Fe3O4 in Fd-3m, #227, +0.8% biaxial strain in the (110) plane by PET-OMat-S (machine-learned potential) (remark: not the ground state) => strain energy per atom 1.241 meV/atom, half-trace of the in-plane stress tensor (compression negative) 2.046 GPa
Bi2TlAlO6 in P4/mmm, #123 by CHGNet 0.3.0 (machine-learned potential) (remark: without LO-TO splitting) => highest phonon wavenumber at q = 0 (without LO–TO splitting) 854 cm⁻¹
Ba2TiRuO6 in Fm-3m by LDA => magnetic moment 0.19 Bohr magnetons per atom
ordered Sn0.25Ge0.75 in P-3m1, #164, +0.8% biaxial strain in the (0001) plane by GFN1-xTB (tight binding) => strain energy per atom 1.192 meV/atom, half-trace of the in-plane stress tensor (compression negative) 0.874 GPa
BSb, two-dimensional (2D) nanosheet by PBE => E_vac − E_CBM 4.18 eV
Cs2InBiBrCl5 in I4mm, #107, -2.25% uniaxial strain along [001] by PET-OMat-S (machine-learned potential) => strain energy per atom 1.659 meV/atom, uniaxial stress σ (positive in tension) -0.648 GPa
W2NbCN2 in Pm, #6 by MACE-MPA-0 (machine-learned potential) => bulk modulus B_0 294 GPa
Sc2ZrO5 in Cmc21 by MACE-MPA-0 (machine-learned potential) => V/N 14.0 Å³ per atom
YVSi3 in P63/mmc, #194 by PBE => highest spin moment of any atom 0.000 μ_B
ordered Hf0.5Ti0.5O2 in C2/m, #12, +3% uniaxial strain along [010], other dimensions held by PBE (remark: doubtful) => harmonic mean of the directional hole effective masses 1.964 m₀
SnGeSb4Te8 in R-3m, at 4.5 GPa by rev-vdW-DF2 => unit-cell edge length a 4.211 angstrom, cell length c 79.61 angstrom, volumetric mass density 6.923 g/cc, mean nearest-neighbor separation 2.986 angstrom, distance from germanium to the closest atom in its first coordination shell 2.927 angstrom, largest Ge–ligand distance in the first coordination shell 2.927 angstrom
ZrSn3O8 in P3m1, #156 by r²SCAN (remark: doubtful: it includes the strain energy of another functional's geometry) => ΔE_f -1.88 eV atom⁻¹
Hf2V2Si3Ge in Pm, #6 by SevenNet-l3i5 (machine-learned potential) => ΔE_f -0.50 eV atom⁻¹
Co3Ni4Al4 in P3m1 by LDA => ΔE_f -0.38 eV atom⁻¹
Rb2TeCl3I3 in R3m, #160 by PET-OMat-S (machine-learned potential) (remark: without LO-TO splitting) => highest phonon wavenumber at q = 0 (without LO–TO splitting) 229 cm⁻¹
Sc2AgGeN4 in P-6m2, #187, +2.25% shear strain between [0001] and [11-20] by PBEsol => calculated band gap E_g 0.00 eV
WGeV in I4mm, #107 by PBE => volumetric mass density 11.55 g/cc, mean nearest-neighbor separation 2.670 angstrom, unit-cell edge length a 3.251 angstrom, cell length c 8.362 angstrom, avg. NN distance at the V site (10 neighbors) 2.703 angstrom
PbHfO2S in P4/mmm, at 15 GPa by optB88-vdW => calculated E_g^dir 1.372 eV
Sr2Ag2AsSb in P-6m2, #187 by PBE => V/N 27.4 Å³ per atom
PbSiN2 in P3m1, #156 by PBE+D3(BJ) (remark: doubtful) => electron effective mass m* 0.58 m₀
Ni11Ge2Te4 in P4mm, at 2 GPa by rVV10 => volumetric strain -2.569 %
L12 NiPt3 in Pm-3m by SCAN => calculated band gap E_g 0.00 eV
ordered Ge0.375Si0.625 in P3m1, #156 by GFN1-xTB (tight binding) => V/N 22.9 Å³ per atom
SnGe6Pb in P3m1, #156 by LDA => DOS near E_F (about ±0.2 eV) 0.258 states/eV per atom